{"compound": "monoclinic HfO2", "system": "Ru_{Hf}, N↑ − N↓ equivalent to 0 μB at q = -2 and 1 μB at q = -3", "method": "r2SCAN", "remark": "a lower electronic state was found; one charge is never the lowest (negative U); one vibration describes it poorly; such values missed their lab check", "Huang Rhys factor (charge -2, from the geometry of charge -3)": 91, "effective phonon energy (charge -2, along the -2/-3 configuration coordinate) [meV]": 27, "effective phonon energy (charge -3, along the -2/-3 configuration coordinate) [meV]": 21}
{"compound": "polar Pca2₁ phase of Hf0.5Zr0.5O2 with 12.5 cat.% Y and compensating vacancies on 3.12% of O sites", "system": "(001) film, equibiaxial strain 0%, one SQS realization, cell contents Hf14Zr14Y4O62", "method": "r²SCAN+rVV10", "remark": "not checked against measurements", "mean static permittivity (at fixed strain)": 24.0, "static permittivity normal to the film (at fixed strain)": 27.7, "mean optical permittivity": 4.72, "static permittivity along the long axis a (at fixed strain)": 20.3, "static permittivity along b (at fixed strain)": 23.9, "static permittivity along the polar axis c (at fixed strain)": 27.7}